Simulation summary

Formula  Case  Method  Remark  Absolute height of the 1st of 3 peaks in the oxygen K-edge absorption spectrum [Mb]  O K-edge XANES peak height (absolute cross section, 2nd of 3 peaks) [Mb]  O K-edge absorption cross section at the 3rd of 3 peaks [Mb]
amorphous InGaZnO$_4$  O atom (neighbours Ga at 1.92 Å (which has 4 O), Ga at 1.94 Å (4 O), Zn at 1.99 Å (5 O), In at 2.28 Å (6 O); 2.47 Å from the defect) at an O vacancy (charge +2; the missing O was bonded to 2 In and 1 Ga; nearest metals Ga at 2.4 Å, In at 2.5 Å, In at 2.5 Å, Ga at 3.0 Å and Zn at 3.1 Å), broadening = 1 eV, energy calibrated to expt. ZnO peak  LAK with a full core hole on r²SCAN geometries  not checked against measurements; a learned potential made the glass  1.49  0.63  0.45